DFT results

At the LAK on r²SCAN geometries level, an In atom (bonded to 5 O; to 6 O without the defect; 3.89 Å from the defect) at an O vacancy holding two H (charge 0; as two H on metals; the missing O was bonded to 1 In, 1 Ga and 1 Zn; nearest metals Zn at 2.6 Å, In at 2.6 Å, Ga at 2.7 Å, Zn at 2.9 Å and Zn at 3.2 Å) in amorphous InGaZnO4 of low density (5.53 g/cm³) (remark: such values missed their lab check, which had only other elements; a learned potential made the glass) shows a quadrupole coupling C_Q of ¹¹⁵In of 341 MHz.

At the r²SCAN level, an In atom (neighbours O at 2.08, 2.09, 2.12, 2.20 and 2.46 Å; nearest metal In at 3.26 Å; 3.09 Å from the defect) at interstitial H (charge +1; as a hydroxyl; nearest metals In at 2.9 Å, In at 2.9 Å, In at 2.9 Å, In at 3.1 Å and In at 3.1 Å) in In2O3 in the amorphous phase (remark: such values missed their lab check, which had only other elements; a learned potential made the glass) shows a quadrupole coupling C_Q of ¹¹⁵In of 202 MHz and a field-gradient asymmetry η of 0.26.

At the HSE06 on r²SCAN geometries level, an In atom (bonded to 6 O at 2.16 to 2.35 Å) in a-InGaZnO (In:Ga:Zn = 3:1:1) (defect-free, quenched sample 2) (remark: such values missed their lab check, which had only other elements; a learned potential made the glass; the sign means little, as η is near 1) shows a quadrupole coupling C_Q of ¹¹⁵In of -186 MHz.

According to r²SCAN, an In atom (bonded to 6 O; 2.68 Å from the defect) at interstitial H (charge -1; as a hydroxyl; nearest metals Ga at 2.3 Å, In at 2.7 Å, In at 2.7 Å, Zn at 3.1 Å and In at 3.2 Å) in a-InGaZnO (In:Ga:Zn = 3:1:2) (remark: such values missed their lab check, which had only other elements; a learned potential made the glass; metals trap two of the electrons, and in HSE06 such forms are almost never as stable as charge +1; includes a lasting rearrangement of the glass) has a quadrupole coupling C_Q of ¹¹⁵In of 178 MHz and a field-gradient asymmetry η of 0.65.

At the r²SCAN level, an In atom (bonded to 6 O; 3.04 Å from the defect) at interstitial H (charge +1; as a hydroxyl; nearest metals Zn at 2.3 Å, In at 2.4 Å, Ga at 2.5 Å, Zn at 2.7 Å and In at 3.0 Å) in a-InGaZnO (In:Ga:Zn = 4:2:3) (remark: such values missed their lab check, which had only other elements; a learned potential made the glass; includes a lasting rearrangement of the glass) shows a quadrupole coupling C_Q of ¹¹⁵In of -210 MHz and a field-gradient asymmetry η of 0.54.

At the HSE06 on r²SCAN geometries level, an In atom (bonded to 6 O; 3.48 Å from the defect) at interstitial H (charge -1; as H on metal; nearest metals Zn at 1.7 Å, In at 2.0 Å, Ga at 2.7 Å, In at 3.2 Å and In at 3.3 Å) in a-InGaZnO (In:Ga:Zn = 2:1:1) (remark: such values missed their lab check, which had only other elements; a learned potential made the glass; usually not the lowest form at this charge) shows a quadrupole coupling C_Q of ¹¹⁵In of 108 MHz.